Calculated properties

GGA-PBE predicts that Na₂CaZrO₄ (P1̄) (remark: doubtful) has an effective mass of electrons of 1.41 m_0. r²SCAN predicts that LaHfNO₂ (Pmma) has a hole effective mass (harmonic mean over directions) of 0.637 m_0. GGA-PBE gives ordered Mg₀.₃₇₅Zn₀.₆₂₅O (Pm) (+1.5% shear, axes [001] and [010]) (remark: doubtful: the differences between the cells may be largely numerical noise or rounding) a hole effective mass (harmonic mean over directions) of 0.770 m_0. GGA-PBEsol gives ordered Ge₀.₂Si₀.₈C (I4̄) (-1% [110] uniaxial strain) a hole effective mass (harmonic mean over directions) of 0.490 m_0, a strain energy Es of 1.439 meV per atom and a uniaxial stress (+ tensile, − compressive) of -3.789 GPa. PET-OMat-S (machine-learned potential) predicts that ordered Mo₅Ge₁.₅Si₁.₅ (Fmm2) (-3.6% [100] uniaxial strain) has a strain energy Es of 20.58 meV per atom and a uniaxial stress (+ tensile, − compressive) of -12.41 GPa. LDA predicts that a sheet of WSe2 has a work function φ of 4.9 eV. PET-OMAD-S+D3(BJ) (machine-learned potential) predicts that HfZr₂SnS₈ (C2/m) (under biaxial strain of -1.5% in the (001) plane) has a strain energy Es of 3.426 meV per atom and an average of the two in-plane principal stresses (tension taken as positive) of -1.774 GPa. LDA predicts that GaAl2N3 (Immm) has a hole effective mass (harmonic mean over directions) of 0.685 m_0.